We ran r2SCAN on a neutral Se vacancy in Hg3Zn3Se3Te2S in P31m (36-atom cell) and found that its calculated largest Eg near the Fermi energy is 0.987 eV and its calculated electronic gap between occupied and empty levels is 0.987 eV. We ran HSEsol on HfSeS in P3m1, No. 156 and found that its calculated largest Eg near the Fermi energy is 1.400 eV and its calculated electronic gap between occupied and empty levels is 1.400 eV. We ran PBE on a neutral S-on-Pt antisite in a sheet of HfZrPtS6 (36-atom cell) and found that its calculated largest Eg near the Fermi energy is 1.384 eV and its calculated electronic gap between occupied and empty levels is 1.384 eV. When barium-site sodium (Na_Ba) (site 1 of 3) in Ba5SrO6 in C2/m, No. 12 (1 out of 10) is calculated with HSE06 (remark: doubtful: the moment doesn't fit the electron count, so bands are partly filled on this k-mesh), the calculated largest Eg near the Fermi energy is 3.692 eV, the calculated electronic gap between occupied and empty levels is 0.000 eV, the total magnetic moment per cell is 0.500 μB and the max. atomic spin moment ms is 0.080 μB. When In2Ga2P3As in Cmm2, No. 35 is calculated with HSE06@PBE, the calculated largest Eg near the Fermi energy is 1.297 eV and the calculated electronic gap between occupied and empty levels is 1.297 eV. We ran HSE06@PBE on a neutral sulfur vacancy (V_S) (4-fold site) in HfGeZr2S8 in P-42m, No. 111 (24-atom host supercell) and found that its calculated largest Eg near the Fermi energy is 1.998 eV and its calculated electronic gap between occupied and empty levels is 1.998 eV. We ran HSE06 on bromine-site tellurium (Te_Br) in KBr in R-3m, No. 166 (-2.4% biaxial strain in the (111) plane, 1/16 doping) and found that its calculated largest Eg near the Fermi energy is 2.755 eV, its calculated electronic gap between occupied and empty levels is 1.287 eV, its total magnetic moment per cell is 1 μB and its max. atomic spin moment ms is 0.470 μB. Experiment gives undoped KBr (NaCl structure, Fm-3m) a band gap of 7.5 eV (approximate value). We ran r2SCAN on sulfur-site iodine (I_S) in a sheet of MoS2 (12.5% I substitution) and found that its calculated largest Eg near the Fermi energy is 1.124 eV and its calculated electronic gap between occupied and empty levels is 0.000 eV. When a free-standing 2D crystal of BN is calculated with HSE06@PBE, the calculated largest Eg near the Fermi energy is 5.654 eV and the calculated electronic gap between occupied and empty levels is 5.654 eV. When GeSiO4 in I4_1md, No. 109 is calculated with HSE06@PBE, the calculated largest Eg near the Fermi energy is 5.319 eV and the calculated electronic gap between occupied and empty levels is 5.319 eV. We ran PBEsol on MgHfO3 in R3c and found that its calculated largest Eg near the Fermi energy is 5.214 eV and its calculated electronic gap between occupied and empty levels is 5.214 eV. When silicon-site aluminum (Al_Si) (site 8 of 8) in 24R-SiC (12.5% Al substitution) is calculated with PBEsol, the calculated largest Eg near the Fermi energy is 0.888 eV and the calculated electronic gap between occupied and empty levels is 0.000 eV. In the lab, undoped SiC (24R, R3m) shows a band gap of 2.73 eV. When Ti substituting for Al (site 1 of 2) in InGaAl2Se6 in P1 (25% Ti) is calculated with PBEsol, the calculated largest Eg near the Fermi energy is 0.920 eV and the calculated electronic gap between occupied and empty levels is 0.146 eV. We ran PBEsol on a neutral sulfur vacancy (V_S) in zinc-blende CdS (32-atom host supercell) and found that its calculated largest Eg near the Fermi energy is 1.813 eV and its calculated electronic gap between occupied and empty levels is 1.813 eV. Experiment gives undoped CdS (cubic, F-43m) a band gap of 2.48 eV. When molybdenum-site tungsten (W_Mo) in 2H-MoSe2 (1 out of 8) is calculated with r²SCAN+D3(BJ), the calculated largest Eg near the Fermi energy is 0.976 eV and the calculated electronic gap between occupied and empty levels is 0.976 eV. Measurements on undoped MoSe2 (2H, P63/mmc) find a band gap of 1.1 eV (indirect). When selenium-site iodine (I_Se) (site 1 of 3) in InGa3Se3S in P3m1, No. 156 (1 out of 12) is calculated with vdW-DF-cx, the calculated largest Eg near the Fermi energy is 0.703 eV and the calculated electronic gap between occupied and empty levels is 0.000 eV. When In2SeS in R3m, No. 160 is calculated with HSE06@PBE, the calculated largest Eg near the Fermi energy is 1.070 eV and the calculated electronic gap between occupied and empty levels is 1.070 eV. When a neutral oxygen vacancy (V_O) (site 1 of 6) in TaNbO5 in P2/m, No. 10 (28-atom host supercell) is calculated with PBE, the calculated largest Eg near the Fermi energy is 2.319 eV and the calculated electronic gap between occupied and empty levels is 0.000 eV. When neutral sulfur on the selenium site (S_Se) in Cd2SSe in P3m1, No. 156 (36-atom host supercell) is calculated with PBE0@PBE, the calculated largest Eg near the Fermi energy is 2.511 eV and the calculated electronic gap between occupied and empty levels is 2.511 eV. When MgZnSSe in P3m1, No. 156 is calculated with r2SCAN, the calculated largest Eg near the Fermi energy is 2.179 eV and the calculated electronic gap between occupied and empty levels is 2.179 eV. When a neutral magnesium vacancy (V_Mg) in MgCdSSe in P3m1, No. 156 (36-atom host supercell) is calculated with HSE03, the calculated largest Eg near the Fermi energy is 2.150 eV, the calculated electronic gap between occupied and empty levels is 0.120 eV and the max. atomic spin moment ms is 0.201 μB. We ran HSEsol on MgO in F-43m and found that its calculated largest Eg near the Fermi energy is 4.990 eV and its calculated electronic gap between occupied and empty levels is 4.990 eV. As measured, MgO (Fm-3m) has a band gap of 7.83 eV. When RbNiCl3 in P63/mmc is calculated with vdW-DF-cx (remark: not the ground state), the calculated largest Eg near the Fermi energy is 0.886 eV and the calculated electronic gap between occupied and empty levels is 0.886 eV. When nitratine (NaNO3) is calculated with PBEsol+D3, the calculated largest Eg near the Fermi energy is 2.973 eV and the calculated electronic gap between occupied and empty levels is 2.973 eV.